We ran rev-vdW-DF2 on Mg2Pd9Au in P4/mmm and found that its DOS near E_F (about ±0.4 eV) is 0.862 states/eV per atom.
When Ag2GaAl6 in C2/m is calculated with rMS-RPBEl, the DOS near E_F (about ±0.4 eV) is 0.409 states/eV per atom.
We ran OFR2 on TiPdZn2 in F-43m and found that its DOS near E_F (about ±0.4 eV) is 0.483 states/eV per atom.
When Pd3SeSTe4 in Cm is calculated with HSEsol, the DOS near E_F (about ±0.4 eV) is 0.356 states/eV per atom.
We ran MS0 on a neutral hydrogen interstitial (H(i)) in Nb3Ru in Fm-3m (periodic cell with 32 atoms) and found that its DOS near E_F (about ±0.4 eV) is 0.559 states/eV per atom.
We ran HSEsol on a neutral phosphorus vacancy (V(P)) (6-fold site) in YRu6P4 in P-6m2 (periodic cell with 33 atoms) (remark: doubtful: the average over energy may be far from the value at the Fermi level itself, and can even change the other way) and found that its DOS near E_F (about ±0.4 eV) is 0.354 states/eV per atom.
We ran GGA-PBEsol on niobium substituting for tantalum (Nb(Ta)) in TaMnGe in P-62m (1 out of 9) (remark: doubtful) and found that its DOS near E_F (about ±0.4 eV) is 0.611 states/eV per atom, its spin polarisation near the Fermi level is 3.18 %, its net spin magnetic moment per cell is 2.791 μ_B and its largest atomic spin magnetic moment is 1.754 μ_B.
When a neutral native oxygen interstitial (O(i)) in K3TiTa2O9 in P-3m1 (periodic cell with 30 atoms) is calculated with r2SCAN+rVV10, the DOS near E_F (about ±0.4 eV) is 0.233 states/eV per atom.
We ran r2SCAN+rVV10 on iron substituting for chromium (Fe(Cr)) in Ta3Nb2CrC6 in P3m1 (1 out of 4) and found that its DOS near E_F (about ±0.4 eV) is 0.320 states/eV per atom, its spin polarisation near the Fermi level is -4.61 %, its net spin magnetic moment per cell is 9.191 μ_B and its largest atomic spin magnetic moment is 2.659 μ_B.
When Co3Si in Pm-3m is calculated with DFT-LDA, the DOS near E_F (about ±0.4 eV) is 1.612 states/eV per atom, the spin polarisation near the Fermi level is -24.27 % and the largest atomic spin magnetic moment is 0.385 μ_B.
When Pt substituting for Pd (next to 3 Al and 8 Mg) in Mg4Pd2GaAl in P-6m2 (1 in 8) is calculated with r2SCAN+SOC (remark: doubtful), the DOS near E_F (about ±0.4 eV) is 0.259 states/eV per atom.
We ran HSE on tin substituting for indium (Sn(In)) in Ti6In2N in P4/mmm (1 out of 8) and found that its DOS near E_F (about ±0.4 eV) is 0.784 states/eV per atom.